Calculated properties

We ran a mean-field microkinetic model on optB88-vdW//rev-vdW-DF2 (worse than guessing on published processes) on (MeCp)Ir(COD)-based thermal ALD of Ir on the Ir(111) substrate with O2 as the counter-reactant (doses: 10 Pa for 2 s then 100 Pa for 10 s, with 5 s purges, cod: 1,5-cyclooctadiene) (remark: this model missed its lab check; the model has no sink for the precursor's carbon, so any that stays limits growth; etching; that may be false, as this functional puts deposition too far uphill; the outcome rests on a by-product's vapour pressure, which is very unsure; etching may be this functional's error) and found that its net growth per cycle (GPC) of Ir at 400 °C is -0.67 atoms/nm².